DFT results

Compound  System  Theory  Remark  Result
Ge(110)-Cl surface  reaction SiCl2(g) + Cl* → SiCl3* (insertion in a surface bond) at a surface Ge atom, 1.36 nm² cell  rev-vdW-DF2//r2SCAN+rVV10  not checked against measurements; includes the strain of a crowded layer  adsorption energy prior to reaction, negative for binding -0.45 eV; reaction energy relative to the separated reactants -1.65 eV
AlN(0001), with NH2 on three in four of the top Al atoms and NH3 on the rest, carrying the product of N-H* + Mo(NtBu)2(NMe2)2 → N-Mo(NtBu)2(NMe2)* + HNMe2  reaction Mo(NtBu)2(NMe2)* + H2 → MoH(NtBu)2* + HNMe2, 1.00 nm² cell, gas at 10 Pa  transition-state theory on rev-vdW-DF2//r2SCAN+rVV10  not checked against measurements; the adsorbed and transition states count from slightly different forms of the surface; the polar slab has an unscreened field; the precursor's own reaction is doubtful; the reference surface relaxed to a lower form  Arrhenius activation energy of the reaction from the adsorbed state at 250 °C 1.70 eV; log10 of the first-order rate constant for reaction of the adsorbed species, in s⁻¹, at 250 °C -7.0
reduced-density amorphous InGaZnO4 (ρ = 5.53 g cm⁻³)  O atom (bonded to 2 In and 1 Ga at 1.88 to 2.16 Å), defect-free, quenched sample 8  LAK on r2SCAN geometries  such values missed their lab check; a learned potential made the glass  C_Q (e²qQ/h) of ¹⁷O 6.53 MHz
OH-terminated amorphous HfO2 (6.7 OH nm⁻²)  reaction O-H* + Hf(NMe2)4 → O-Hf(NMe2)3* + HNMe2 (Hf(NMe2)4 = tetrakis(dimethylamido)hafnium) at a full inhibitor layer of butanethiol (bound by BuSH + OH* → C4H9S* + H2O; 3.3 per nm²), 1.19 nm² cell, gas at 10 Pa  transition-state theory on HSE06-D3(BJ)//r2SCAN+rVV10  not checked against measurements; no saddle was found; one patch of a glass that a learned potential made; the products lie above the transition state; with estimated vibrations  log10 of net reaction events per site per second at 150 °C, disregarding competing reactions -2.4; log10 of net reaction events per site per second at 250 °C, disregarding competing reactions -3.4; log10 of net reaction events per site per second at 350 °C, disregarding competing reactions -4.0